Calculated properties

Calculations on cubic ordered MgSe0.75S0.25 (Pm-3m, No. 221) with CHGNet 0.3.0 (machine-learned potential) yield a ΔH_mix relative to MgS (Fm-3m) and MgSe (Fm-3m) of 9.209 meV atom⁻¹. With DFT (LDA), we obtain for tetragonal ordered MgSe0.5S0.5 (P4/mmm, No. 123) a ΔH_mix relative to MgS (Fm-3m) and MgSe (Fm-3m) of 21.85 meV atom⁻¹.